DFT results

Compound, Space group, System, Theory, Result
cubic CoPdSi, "F-43m, no. 216", -, SOGGA, "C44 50.90 GPa; νH 0.348; vL (polycrystal) 6.004 km/s; speed of sound (shear waves, polycrystal) 2.900 km/s; elastic Debye temperature θD 409.8 K"
rhombohedral YZrAs2, "R-3m, no. 166", lattice parameters set to YZrP2 values, LDA (VWN), density of electronic states g(E) within roughly 0.2 eV on either side of the Fermi level 0.405 states/eV per atom; ⟨vF⟩ 6.023 10⁵ m/s
trigonal MgAu2ZnSn, "P3m1, no. 156", -, PET-MAD-S 1.6 (machine-learned potential), Voigt–Reuss–Hill shear modulus 16.17 GPa; Hill-averaged Young's modulus 45.15 GPa; C11 106.5 GPa; C12 56.60 GPa; C13 52.01 GPa; C33 118.1 GPa
CdGaSbSe, R3m, -, PET-OMAD-S (machine-learned potential), ΔEf -0.3 eV per atom